{"formula": "F-43m InP host with silicon incorporated at 1.56% of the phosphorus lattice positions (3.1×10²⁰ cm⁻³)", "case": "regular array of uncharged dopant atoms, r2SCAN+rVV10-optimized cell of the undoped host, spin-orbit effects omitted", "xc": "LAK on r2SCAN geometries", "remark": "not checked against measurements", "free-hole density normalized to the dopant density (p/N_dop)": 1}